Ti3S2Se3Te (No. 156), [11-20]–[1-100] shear strain: +1.8% / r2SCAN+rVV10 (remark: without LO-TO splitting) / ω_max(Γ) 357 cm-1
SnNa2TeO6 (No. 146), -1% [0001] uniaxial strain / GGA-PBEsol (remark: without LO-TO splitting) / ω_max(Γ) 652 cm-1
PbSn5S6 (C2/m) / r²SCAN (remark: without LO-TO splitting) / ω_max(Γ) 230 cm-1
CdGeTeO6 (P312) / BEEF-vdW (remark: without LO-TO splitting) / ω_max(Γ) 665 cm-1
PdMoZr2 (No. 123) / HISS (remark: without LO-TO splitting) / ω_max(Γ) 236 cm-1
ZrNiSi2 (P4/nmm) / r²SCAN (remark: without LO-TO splitting) / ω_max(Γ) 387 cm-1
ditin trisulfide (No. 164), in the unit cell of Sn2Se3 / DFT-LDA (remark: without LO-TO splitting) / ω_max(Γ) 253 cm-1
Z-phase CrTaN (No. 129), -1.5% (001) biaxial strain / r²SCAN (remark: without LO-TO splitting) / ω_max(Γ) 634 cm-1
PbZrCaSrO6 (No. 146), +0.8% [1-100] uniaxial strain / r²SCAN (remark: without LO-TO splitting) / ω_max(Γ) 707 cm-1
Mg4HgSTe4 (R3m), on the lattice of Cd4HgSTe4 / GGA-PBEsol (remark: without LO-TO splitting) / ω_max(Γ) 342 cm-1
RhV (No. 65) / DFT-LDA (remark: without LO-TO splitting) / ω_max(Γ) 318 cm-1
Bi2NbTa (No. 25), +1% (010) biaxial strain / r²SCAN (remark: without LO-TO splitting) / ω_max(Γ) 204 cm-1
W2N (P63/mmc), -0.8% biaxial strain in the (0001) plane / GGA-PBEsol (remark: without LO-TO splitting) / ω_max(Γ) 586 cm-1
AlGaN2 (No. 59), at a pressure of 8 GPa / GGA-PBEsol (remark: without LO-TO splitting) / ω_max(Γ) 702 cm-1
In5Al2As4Bi3 (No. 160) / SevenNet-l3i5 (machine-learned potential) (remark: without LO-TO splitting) / ω_max(Γ) 288 cm-1
germanium(IV) selenide (No. 122) / GGA-PBEsol (remark: without LO-TO splitting) / ω_max(Γ) 289 cm-1
Fr2KYCl6 (Fm-3m) / LDA+SOC (remark: without LO-TO splitting) / ω_max(Γ) 301 cm-1
Cu3AuPd2 (No. 123) / PET-OMat-S (machine-learned potential) (remark: without LO-TO splitting) / ω_max(Γ) 205 cm-1
Sc2Pd3In2 (R-3m) / MACE-MPA-0 (machine-learned potential) (remark: without LO-TO splitting) / ω_max(Γ) 193 cm-1
Nb2TaSe6H3 (No. 8) / r2SCAN+D3(BJ) (remark: without LO-TO splitting) / ω_max(Γ) 1283 cm-1
InPt5 (No. 189), +1.6% (0001) biaxial strain / r²SCAN (remark: without LO-TO splitting) / ω_max(Γ) 179 cm-1
LiTl4Br3I2 (C2/m) / PET-MAD-S 1.6 (machine-learned potential) (remark: without LO-TO splitting) / ω_max(Γ) 327 cm-1
Zr3Mg (No. 139) / HISS (remark: without LO-TO splitting) / ω_max(Γ) 265 cm-1
CsK2Ag2H5 (C2/m), on the lattice of CsK2Na2H5 / r²SCAN (remark: without LO-TO splitting) / ω_max(Γ) 1334 cm-1